Crystal & Space group & Case & Method & Remark & Result \\
\hline
ZnSe & - & Ti at the Zn position (Ti_Zn) & r2SCAN with HSE06 band edges & this method missed its lab check & maximum stable charge state, q_max 2 e; lowest value of q among the stable charge states 0.00 e \\
aluminum and vanadium co-doped HfO2, monoclinic P21/c polymorph, 3.12% and 3.12% of cation sites respectively & - & stress-free, one quasi-random Hf30AlVO64 cell & r2SCAN+rVV10 & - & calculated density 9.845 g/cm3; effective IR-active phonon frequency 335 1/cm \\
interstitial hydrogen in amorphous indium gallium zinc oxide (In:Ga:Zn = 4:1:1) & - & charge +1, as a hydroxyl whose O is bonded to Ga at 1.96 Å, In at 2.28 Å, In at 2.35 Å, with the next O 2.37 Å from H & r2SCAN meta-GGA & a learned potential made the glass; this method's wavenumbers just missed their lab check & ω(O-H), harmonic stretch 3654 1/cm; interatomic distance of the O–H bond 0.972 angstrom; q_Bader(H) 0.60 e \\
Lu3BC3 & Cmcm & r2SCAN structure, axes a < b < c & LAK & - & areal ballistic conductance for transport normal to the (111) plane 0.123 ×10¹⁵ S/m² \\
bare NiSi(010), in the setting Pnma, whose b is the shortest axis & - & N atom (bonded to 2 H, and to Si of the surface) of intact adsorbed NH2, coverage 0.89 per nm² & PBEsol ΔSCF on r2SCAN+rVV10 geometries & not checked against measurements; the thin slab distorts; the surface is metastable, as it has a lower form & N 1s binding energy shift relative to N bonded to 3 H in gas-phase NH3, with the work function of the adsorbate-free surface added -2.84 eV \\
W & Im-3m & free-standing 0.76 nm diameter [100] nanowire, 9 atoms per repeat & PBEsol on rescaled r2SCAN geometries & - & DOS at EF 1.03 states/(eV atom) \\
Al & Fm-3m, #225 & free-standing (110) slab, 0.42 nm thick,, 3 atomic layers, 300 K, current along [1-10] & r2SCAN meta-GGA & not checked against measurements & width-normalized ballistic conductance 9.03 G₀/nm; area-normalized ballistic conductance 1.65 ×10¹⁵ S/m²; per-area ballistic conductance ratio (G/A)/(G/A)_bulk 1.20; conductivity relative to bulk at the same constant relaxation time 1.04 \\
θ-CuGa2 & - & - & r2SCAN meta-GGA & not checked against measurements & areal ballistic conductance for transport normal to the (001) plane 0.612 ×10¹⁵ S/m²; areal ballistic conductance for transport normal to the (100) plane 0.780 ×10¹⁵ S/m²; areal ballistic conductance for transport normal to the (110) plane 0.811 ×10¹⁵ S/m²; areal ballistic conductance for transport normal to the (101) plane 0.754 ×10¹⁵ S/m²; areal ballistic conductance for transport normal to the (111) plane 0.803 ×10¹⁵ S/m²; ballistic conductance per area, mean over all planes 0.748 ×10¹⁵ S/m² \\
Si-terminated NiSi2(111) slab with F substituted at one Si site 4.6 Å below the surface & - & F relaxes off the site & RPBE on rescaled rev-vdW-DF2 geometries & the same calculation in rev-vdW-DF2 missed its lab check on pure metals & E_sub (F from HF(g) − ½H2(g), Si to Si(s)) 1.99 eV \\
NH2O⁻-mediated Si–O bond scission in the SiO2 model cluster SiF3-OSiH3 in water & - & 3 further explicit waters, etchant at 1 mol/L, associative path & ωB97M-V/SMD//B3LYP-D4 & this method missed its lab check & electronic energy of the fourth transition state relative to the separated reactants (Si-O forms) -122.7 kJ/mol; ΔE(INT4, adduct) vs. separated reactants -158.8 kJ mol⁻¹; electronic energy of the fifth transition state relative to the separated reactants (Si-O breaks and H transfer) -93.3 kJ/mol; ΔEel(separated reactants → product complex) -140.2 kJ mol⁻¹ \\
native oxide of molybdenum, modeled as amorphous MoO3 with 4.1 OH per nm² & - & inhibitor layer of acetic acid (bound by AcOH + OH* → C2H3O2* + H2O), 1.46 nm² cell & r2SCAN+rVV10 & this method missed its lab check on layers' densities and losses; one patch of a glass that a learned potential made & ΔE_rxn per added molecule, 0 → 0.7 nm⁻² -0.12 eV; ΔE_rxn per added molecule, 0.7 → 1.4 nm⁻² -0.15 eV; ΔE_rxn per added molecule, 1.4 → 2 nm⁻² 0.38 eV; ΔE_rxn per added molecule, 2 → 2.7 nm⁻² 0.37 eV; ΔE_rxn per added molecule, 2.7 → 3.4 nm⁻² -0.13 eV \\
Y3Al5O12 garnet & - & Sb at the Al position (Sb_Al), on the 16a site with 6 O neighbours at a mean 1.92 Å & DD-RSH-CAM & a further charge may be stable & maximum stable charge state, q_max 2 e; lowest value of q among the stable charge states 0.00 e \\